With RPBE, we obtain for Si in Fd-3m (under a constant hydrostatic pressure of 8 GPa, in tension along [100], other stresses relaxed, stress and strain counted from the hydrostatic state) a true tensile stress (at 15% tensile strain) of 21.7 GPa, a true tensile stress (at 17.5% tensile strain) of 25.0 GPa and a true tensile stress (at 20% tensile strain) of 27.7 GPa.